Formula & Symmetry & Case & Theory & Remark & Result \\
\hline
w-GaN:Fe with Fe at 8.33% of cation sites & - & zero pressure, one Ga$_{44}$Fe$_{4}$N$_{48}$ SQS & DFT-r2SCAN & not checked against measurements & static dielectric tensor component ε$_{11}$ = ε$_{22}$ at constant strain (3 ∥ c) 10.09; static relative permittivity ε$_{r}$ along c at constant strain 11.20 \\
c-indium oxide & - & O-site Te, charge +2, atom: O with 1 Te at 1.97 Å and 3 In at 2.24 to 2.40 Å, 2.0 Å from the defect & r2SCAN ΔSCF & such values missed their lab check & O 1s core-level binding energy shift from the defect-free crystal 1.82 eV; O 1s BE shift due to initial-state effects, relative to the perfect lattice 2.01 eV; screening contribution to the O 1s binding-energy shift with respect to the pristine crystal -0.19 eV \\
the transition state of the gas-phase ligand exchange TiCpCl3 + Al(CH3)3 → Ti(CH3)CpCl2 + Al(CH3)2Cl & - & singlet path, step 2 of 2 & ωB97X-D3(BJ) & - & Al-Cl internuclear distance for the bond formed in going from reactants to products 2.16 Å; MBO of the Al–Cl bond that forms in the reaction 0.90 \\
a free-standing (-101) film of 8 cation layers cut from monoclinic (P21/c) Hf0.5Zr0.5O2 & - & Hf and Zr in alternate planes, with 3 NH3 taken up on each face per 35 Å² cell & r2SCAN+rVV10 & not checked against measurements; some molecules are loosely bound and turn easily; sensitive to the arrangement of H; the k-mesh can miss a band edge & electron affinity E$_{vac}$ − E$_{C}$ (bulk E$_{C}$, avg. of both faces) 0.60 eV \\
gas-phase reaction SiH3(OtBu) → SiH2(OtBu) + H & - & - & a collision-limit estimate on ωB97M-V//PBE0-D3(BJ) & not checked against measurements & upper bound on log10(k∞/s⁻¹) at 200 °C -26.0; upper bound on log10(k∞/s⁻¹) at 300 °C -18.5; upper bound on log10(k∞/s⁻¹) at 400 °C -13.2 \\
Hf$_{0.5}$Zr$_{0.5}$O$_{2}$ (polar orthorhombic Pca2₁) doped with Mg on 3.12% of the cation sublattice and charge-balanced by vacancies on 1.56% of O sites & - & zero pressure, one Zr$_{16}$Hf$_{15}$MgO$_{63}$ SQS & r2SCAN+rVV10 & - & effective CN of Mg 5.5; average bond length of Mg 2.104 Å; effective CN of Hf 6.7; average bond length of Hf 2.128 Å; effective CN of Zr 6.7; average bond length of Zr 2.143 Å \\
the reaction AlH(N(CH3)2)* → Al(N(CH3)2)* + H* on Al-terminated Al3Ti(110) & - & - & r2SCAN+rVV10//rev-vdW-DF2 & this method puts whole depositions too far uphill & energy of reaction with all species adsorbed separately 0.53 eV \\
substitutional Al at the Ti site 4.6 Å below the Si/Ti-terminated C54-TiSi$_{2}$(131) surface & - & axis convention a < b < c & RPBE on rescaled rev-vdW-DF2 geometries & the same calculation in rev-vdW-DF2 missed its lab check on pure metals & E$_{f}$(Al_Ti) with respect to solid Al and Ti 2.58 eV \\
bare α-Al2O3(0001) & - & Al atom (bonded to 3 Cl, and to 3 O of the surface) of intact adsorbed AlCl3, coverage 0.73 per nm² & r2SCAN ΔSCF on r2SCAN+rVV10 geometries & not checked against measurements & shift in Al 2p3/2 core ionisation energy relative to aluminum attached to 3 Cl in AlCl$_{3}$ gas -1.95 eV; initial-state contribution to the Al 2p3/2 core-level shift relative to Al bonded to 3 Cl in gas-phase AlCl$_{3}$ -0.76 eV; Al 2p3/2 final-state shift (screening part only) vs. Al bonded to 3 Cl in AlCl$_{3}$(g) -1.19 eV \\
bare TiN(100) & - & reaction [C4H7O]* + Mo(PhEt)2 → [C4H7O]Mo(PhEt)* + PhEt (Mo(PhEt)2 = bis(ethylbenzene)molybdenum) at a full inhibitor layer of butanal (bound by butanal → C4H7O* + ½ H2; 5.6 per nm²), 1.78 nm² cell & rev-vdW-DF2//r2SCAN+rVV10 & not checked against measurements; a higher saddle may lie on the way; from a constrained structure, not a true saddle & apparent activation energy relative to the separated reactants 4.35 eV \\
Hf$_{0.5}$Zr$_{0.5}$O$_{2}$ (polar orthorhombic Pca2₁) doped with Fe on 18.8% of the cation sublattice and charge-balanced by vacancies on 4.69% of O sites & - & zero pressure, one Hf$_{13}$Zr$_{13}$Fe$_{6}$O$_{61}$ SQS & DFT-PBEsol & the gap is narrow, which makes responses unsure; an electronic state is unsure & average clamped static dielectric constant 27.0; static k value along the long a-axis at fixed strain 24.5; b-axis static k value at fixed strain 28.3; polar-axis (c) static dielectric constant, strain-clamped 28.1 \\
bare Si(100) slab with p(2×2) dimer buckling & - & surface Si atom (bonded to 3 Si, and to O of the adsorbate; 0.4 Å below the adsorbate-free surface's top heavy atom) beside intact adsorbed acetic acid, surface coverage 0.85 nm⁻² & r2SCAN ΔSCF on r2SCAN+rVV10 geometries & - & Si 2p3/2 XPS binding energy referred to the vacuum level of the surface before adsorption and calibrated to a single measured peak 104.66 eV; Si 2p3/2 CLS relative to the substrate component 0.41 eV; initial-state contribution to the Si 2p3/2 core-level shift relative to the substrate peak 0.18 eV; final-state term of ΔE$_{B}$(Si 2p3/2) relative to the substrate peak 0.23 eV \\
the aqueous cleavage of the Si-N bond of Si(NH2)2F-NHSiH3 (a cluster model of silicon nitride) by water & - & 1 further explicit water, in pure water, associative path & LC-ωPBE-D3(BJ)/SMD//B3LYP-D4 & this method missed its lab check & Gibbs free energy of the reactant complex relative to the separated reactants at 25 °C 18.2 kJ mol⁻¹; free energy of TS1 with respect to the isolated reactants at 25 °C (Si–O formation with 2 H transfers) 68.7 kJ mol⁻¹; free energy of intermediate 1 (adduct) at 25 °C with respect to the separated reactants -30.0 kJ mol⁻¹; relative Gibbs energy of the adduct INT2 (25 °C, separated reactants as zero) 38.9 kJ mol⁻¹; Gibbs free energy change for forming the third intermediate (adduct) from the isolated reactants at 25 °C 21.5 kJ mol⁻¹; Gibbs free energy change at 25 °C on going from the separated reactants to transition state 4 (breaking of the Si-N bond) 35.2 kJ mol⁻¹ \\
h-boron nitride & P6$_{3}$/mmc & Au at an interstitial site & DD-RSH-CAM & a lower state may be missing; spin-orbit coupling matters here, and is left out; less sure for a partly filled d or f shell; this method missed its lab check & transition level ε(0/+) measured from the VBM 4.24 eV; transition level ε(0/+) measured down from the CBM 2.49 eV; transition level ε(−/0) measured from the VBM 4.55 eV; transition level ε(−/0) measured down from the CBM 2.18 eV \\
non-crystalline InGaZnO$_{4}$ formed by cooling at 3 kelvin per picosecond & - & O atom (bonded to 1 In and 2 Zn; 1.71 Å from the defect) at interstitial H (charge +1; as a hydroxyl; nearest metals Zn at 2.3 Å, Ga at 2.4 Å, Zn at 2.4 Å, In at 2.6 Å and Zn at 2.7 Å) & LAK on r2SCAN geometries & such values missed their lab check; a learned potential made the glass & ¹⁷O QCC (C_Q) 4.23 MHz \\
dimerized Si$_{0.5}$Ge$_{0.5}$(100)-(2×1) with all dimer atoms singly capped by chlorine & - & etch step (*Ge)2(*GeCl)SiCl → the surface without it + SiCl2(g) (SiCl2 leaving, with its neighbour's Cl), at the Si that starts bonded to Cl at 2.04, Ge at 2.38, Ge at 2.39 and Ge at 2.46 Å, whose 2.39 Å bond breaks, whose 2.38 Å bond breaks, whose 2.46 Å bond breaks, 1.22 nm² cell & transition-state theory on rev-vdW-DF2//r2SCAN+rVV10 & r2SCAN+rVV10 missed its lab check on barriers; for the first to leave a perfect terrace; its electronic state is in doubt; one random arrangement of the alloy; the products lie above the transition state & log10(k/s⁻¹) for barrier crossing at 25 °C -36.2; log10(k/s⁻¹) for barrier crossing at 250 °C -14.3; log10(k/s⁻¹) for barrier crossing at 600 °C -2.7 \\